| Formula | Space group | Functional | Result |
|---|---|---|---|
| BIn3O6 | R3, no. 146 | DFT (r2SCAN) | VB1–VB2 splitting at the VBM 0.00 eV; minimum energy separation to the next conduction band for states near the CBM 3.70 eV; smallest separation ΔE_min to the next band for near-edge hole states 0.00 eV |
| Br2CY2 | P-3m1, no. 164 | strained cells' levels (r2SCAN, without spin-orbit coupling) | electron DP constant 3.1 eV |